1. RbBaBi (P4/nmm, no. 129): PET-OMat-S+D3(BJ) (machine-learned potential) elastic constant C44 4.43 GPa, Poisson's ratio (Hill average) 0.309, longitudinal speed of sound in a polycrystal 2.198 km/s, transverse speed of sound in a polycrystal 1.155 km/s, elastic Debye temperature 102.8 K
2. Al5NP3As (R3m, no. 160): MACE-MPA-0 (machine-learned potential) elastic constant C44 35.74 GPa, Poisson's ratio (Hill average) 0.348, Vickers hardness (empirical estimate) 4.930 GPa, longitudinal speed of sound in a polycrystal 7.135 km/s, transverse speed of sound in a polycrystal 3.441 km/s, elastic Debye temperature 431.0 K